Computed values

gas-phase reaction Hf(CH3CH(CH3)O)4 + SiH3NHSiH3 → Hf(CH3CH(CH3)O)3(N(SiH3)2) + CH3CH(CH3)OH, second reactant: a molecular model of an imide bridge; surface modeled: silicon nitride by r²SCAN-D4//ωB97X-D3(BJ) (remark: not checked against measurements; the saddle lies below the separated products) → activation enthalpy at 298 K (from separated reactants, singlet path) -7.0 kJ/mol
clean Al(111), band of the Al-O stretch of O bonded to Al and Mo (mixed with the antisymmetric Al-O stretch of O bonded to three Al; one mode per cell) at the reacting site after the step MoO2Cl2 → MoOCl2* + O*, A_cell = 1.1 nm² by DFT (PBEsol) (remark: the product may have lower forms) → mean length of the stretching bonds 1.806 Å